Calculated properties

Task: estimate the r²SCAN result for LaRu2Ga2C (space group P4/mmm).
Answer: ⟨V_Bader⟩(La) 21.0 Å3, ⟨V_Bader⟩(Ru) 16.5 Å3, ⟨V_Bader⟩(Ga) 16.3 Å3 and ⟨V_Bader⟩(C) 9.9 Å3

Q: What does r²SCAN give for wurtz-stannite Li2CdGeO4?
A: The ⟨V_Bader⟩(Li) is 3.0 Å3, the ⟨V_Bader⟩(Cd) is 16.5 Å3, the ⟨V_Bader⟩(Ge) is 7.9 Å3 and the ⟨V_Bader⟩(O) is 15.6 Å3.

Task: estimate the r2SCAN+U result for Cu2 O10 P2 Pu1 (space group C2/m, #12).
Answer: ⟨V_Bader⟩(Cu) 10.3 Å3, ⟨V_Bader⟩(Pu) 14.5 Å3, ⟨V_Bader⟩(P) 2.8 Å3 and ⟨V_Bader⟩(O) 15.2 Å3

Q: What does r²SCAN give for Ag4 Sn7 Sr3 (space group C2/m, #12)?
A: The ⟨V_Bader⟩(Sr) is 20.2 Å3, the ⟨V_Bader⟩(Ag) is 24.8 Å3 and the ⟨V_Bader⟩(Sn) is 29.5 Å3.

Task: estimate the r2SCAN+rVV10 result for Cs4PtH6 (space group Im-3m).
Answer: ⟨V_Bader⟩(Cs) 56.5 Å3, ⟨V_Bader⟩(Pt) 20.8 Å3 and ⟨V_Bader⟩(H) 12.5 Å3

Task: estimate the r²SCAN result for TaNi4Zn3 (space group P4/mmm).
Answer: ⟨V_Bader⟩(Ta) 14.1 Å3, ⟨V_Bader⟩(Ni) 12.4 Å3 and ⟨V_Bader⟩(Zn) 11.2 Å3

Task: estimate the r²SCAN result for Ag1 Ge13 P1 Si17 (space group Pm, #6).
Answer: ⟨V_Bader⟩(Ag) 22.1 Å3, ⟨V_Bader⟩(Ge) 22.8 Å3, ⟨V_Bader⟩(Si) 19.8 Å3 and ⟨V_Bader⟩(P) 23.5 Å3

Q: What does r2SCAN+rVV10 give for Au1 Ba1 Se2 (space group P4mm, #99)?
A: The ⟨V_Bader⟩(Ba) is 26.6 Å3, the ⟨V_Bader⟩(Au) is 27.3 Å3 and the ⟨V_Bader⟩(Se) is 29.8 Å3.